Computed values

DFT-r2SCAN predicts that SiGe (P2_1, no. 4) has a computed smallest direct gap of 0.782 eV.
PBE+D3(BJ) gives SnBi2Sb2Te7 (P-3m1, no. 164) (at 1 GPa) a volume of 31.5 Å³/atom.
rigid-ion Morse (force field) gives Zr3TiO8 (Amm2, no. 38) (uniaxial strain ε = -1% along [100]) (remark: doubtful) an energy relative to the unstrained cell of 0.891 meV/atom and a uniaxial stress, positive in tension of -2.608 GPa.
SCAN predicts that In5Al3N8 (C2/m, no. 12) (under biaxial strain of +0.5% in the (010) plane) has a hole mass (harmonic mean over directions) of 0.689 m_e.
DFT-r2SCAN gives HfZr3N4 (C2/m, no. 12) (uniaxial strain ε = -1% along [100]) a density of states within about 0.2 eV of the Fermi level of 0.310 states/eV per atom, an energy relative to the unstrained cell of 1.326 meV/atom and a uniaxial stress, positive in tension of -3.460 GPa.
DFT-PBEsol gives KBiF6 (P4_2/mcm, no. 132) (at 8 GPa) a lattice constant a of 5.199 Å, a lattice constant c of 8.535 Å, a density of 5.212 g/cm³, a mean distance to the nearest neighbour of 2.042 Å, a shortest distance from F to its first shell of neighbours of 1.987 Å and a longest distance from F to its first shell of neighbours of 2.021 Å.
DFT-PBEsol predicts that Ga3N2P (P6_3mc, no. 186) (at 1.5 GPa) has a change in volume of -1.110 %.
PBE+D3(BJ) predicts that Mo4S3Se5 (P3m1, no. 156) (under biaxial strain of +1.6% in the (0001) plane) has a strain normal to the (0001) plane of -0.611 %.
DFT-PBE gives MgZn3O4 (I-42m, no. 121) (under biaxial strain of -1.5% in the (100) plane) an energy relative to the unstrained cell of 1.926 meV/atom and a mean in-plane stress, positive in tension of -1.612 GPa.
Measurements on GaAs (phase not stated) find a hole mass of 0.082 m_e (smallest effective mass). DFT (LDA) predicts that wurtzite GaAs (P63mc) has a hole mass (harmonic mean over directions) of 0.082 m_e.
PBE+rVV10L+U predicts that AgCrTe2 (R3m, no. 160) has a magnetic moment of 0.75 μB/atom.
DFT-r2SCAN predicts that RbNiBO3 (P2_12_12_1, no. 19) has a largest spin moment on one atom of 1.640 μB.